{"formula": "β-Ga2O3 (C2/m) with Ta on 4.17% of the Ga sites (1.6×10²¹ cm⁻³)", "case": "periodic array of neutral dopants, site beside 6 O, at the undoped r2SCAN lattice, site symmetry m, no spin-orbit coupling", "xc": "LAK on r2SCAN geometries", "remark": "not checked against measurements", "mean energy of the second-lowest majority-spin Ta d level in the conduction band above the valence band edge [eV]": 5.00, "lower edge of the second-lowest majority-spin Ta d resonance in the conduction band relative to the valence band maximum [eV]": 4.86, "E_top(second-lowest Ta d level, majority spin, in CB) − E_VBM [eV]": 5.25, "occupancy of the second-lowest spin-majority Ta d band inside the conduction band [%]": 0.0, "fraction on the tantalum atom of the second-lowest majority-spin Ta d level in the conduction band [%]": 72}